At the r²SCAN+rVV10 shifted to the HSE06 gap level, rhombohedral Cs4Ac3BiS8 (R-3m) shows a refractive index at 589 nm (across c) of 2.38 and a refractive index at 589 nm (along c) of 2.25. At the r²SCAN+rVV10 shifted to the HSE06 gap level, orthorhombic Cs2RhVS4 (Fddd) shows a refractive index at 589 nm (along a) of 3.24, a refractive index at 589 nm (along b) of 1.91 and a refractive index at 589 nm (along c) of 2.18. When SrO (Fm-3m) is measured, the refractive index is 1.87 (average index). When SrO (rock-salt, Fm-3m) is measured, the refractive index is 1.88 (at 535 nm). At the r²SCAN shifted to the HSE06 gap level, SrO (P63/mmc) shows a refractive index at 589 nm (across c) of 1.80 and a refractive index at 589 nm (along c) of 1.76. According to r²SCAN+rVV10 shifted to the HSE06 gap, CsSb2 (C2/m) has a refractive index at 589 nm (at 18° from a) of 3.05, a refractive index at 589 nm (at 33° from c) of 4.10 and a refractive index at 589 nm (along b) of 4.34. At the r²SCAN shifted to the HSE06 gap level, SrTiIrO6 (P312) shows a refractive index at 589 nm (across c) of 3.00 and a refractive index at 589 nm (along c) of 2.46. At the r²SCAN shifted to the HSE06 gap level, La2(HPO3)3·2H2O (P-1) shows a refractive index at 589 nm (at 34° from a) of 1.63, a refractive index at 589 nm (nearly perpendicular to the ac plane) of 1.64 and a refractive index at 589 nm (at 56° from c) of 1.66. At the r²SCAN+U shifted to the HSE06 gap level, FrNiGaF6 (Imma) shows a refractive index at 589 nm (along a) of 1.55, a refractive index at 589 nm (along b) of 1.53 and a refractive index at 589 nm (along c) of 1.54. According to r²SCAN+U shifted to the HSE06 gap, hexagonal Ba3CaFe2O9 (P6_3/mmc) has a refractive index at 589 nm (across c) of 2.47 and a refractive index at 589 nm (along c) of 2.61. According to r²SCAN shifted to the HSE06 gap, monoclinic CaScAlSiO6 (C2) has a refractive index at 589 nm (at 17° from a) of 1.74, a refractive index at 589 nm (along b) of 1.74 and a refractive index at 589 nm (at 33° from c) of 1.75. According to r²SCAN+U shifted to the HSE06 gap, trigonal SrCaCoF6 (P-31c) has a refractive index at 589 nm (across c) of 1.46 and a refractive index at 589 nm (along c) of 1.44. At the r²SCAN shifted to the HSE06 gap level, orthorhombic Sr2TaO3N (Cmcm) shows a refractive index at 589 nm (along a) of 2.13, a refractive index at 589 nm (along b) of 2.28 and a refractive index at 589 nm (along c) of 2.74. At the r²SCAN shifted to the HSE06 gap level, Na3CeSm2S6 (C2/m) shows a refractive index at 589 nm (perpendicular to the ab plane) of 2.05, a refractive index at 589 nm (along a) of 2.17 and a refractive index at 589 nm (along b) of 2.17.